compound & symmetry & case & method & remark & result \\
\hline
MnP-type PtGe & Pnma & (110) surface, 7.8 Å film & r²SCAN+SOC & doubtful: it includes the strain energy of another functional's geometry & specific surface energy 1.3 J/m^2 \\
Mg3Zn3S4Se2 & No. 8 & Al substituting for Zn (Al_Zn) (site 1 of 3), 11.1% Al & r2SCAN & - & calculated largest gap near EF 2.817 eV; calculated HOMO-LUMO gap 0.000 eV \\
Ba2Au5As3 & No. 21 & - & LDA & - & near-Fermi-level density of states (DOS, window half-width ≈ 0.4 eV) 0.331 states/eV per atom \\
Ca3ZnPS2Cl & No. 71 & - & SevenNet-0 (machine-learned potential) & - & volume per atom 23 Å3/atom \\
BaCa4Te5 & No. 12 & - & HSE06 & - & calculated largest gap near EF 2.341 eV; calculated HOMO-LUMO gap 2.341 eV \\
(100)-oriented CaPd2SiP surface & No. 107 & 4.1 Å film & LDA & doubtful & electron work function 4.1 eV \\
In2CoNiSb2 & - & slab cut parallel to the (11-20) plane, about 9 Å thick ({110} on the underlying cubic axes), with Cu for the outermost Co & PBEsol & doubtful & electron work function 4.4 eV \\
B2 YAl & - & - & HSE06 & - & near-Fermi-level density of states (DOS, window half-width ≈ 0.2 eV) 0.275 states/eV per atom; mean Fermi velocity ⟨vF⟩ 7.406 10⁵ m/s \\
In3AlP2As2 & No. 35 & - & LDA & - & volume per atom 25 Å3/atom \\
SrCa2Cu9 & No. 12 & - & r2SCAN & - & unit-cell edge length a 9.077 Å; b lattice parameter 5.232 Å; unit cell dimension c 8.793 Å; mass per unit volume 6.267 g/cm³; avg. NN distance rNN 2.635 Å; ∠(a, c) of the conventional cell 110.2 deg \\
KTlCl2 & No. 160 & - & LDA & - & CBM effective mass 0.44 m_e \\
HfNi4Al3 & No. 123 & neutral Al antisite on the Hf site (Al_Hf), 32-atom cell, from the pure elements & PBEsol & - & E_f -0.1 eV \\
(11-20)-oriented HfZrCu6 surface & No. 148 & 3.7 Å film & r²SCAN+D3(BJ)-ATM & - & electron work function 4.7 eV \\
(100)-oriented InGaSb2 surface & No. 31 & 11.1 Å film & r2SCAN & - & specific surface energy 0.5 J/m^2 \\
ScSnO2 & No. 166 & Mn substituting for Sn (Mn_Sn), 1 in 7 & r²SCAN+rVV10 & - & near-Fermi-level density of states (DOS, window half-width ≈ 0.4 eV) 0.095 states/eV per atom; spin polarization near the Fermi level 2.97 %; M_tot per cell 3.758 Bohr magnetons; highest spin moment of any atom 3.792 Bohr magnetons \\
Co2Pt3Cu & P4/mmm & - & HSE06 & - & calculated energy gap 0.0 eV \\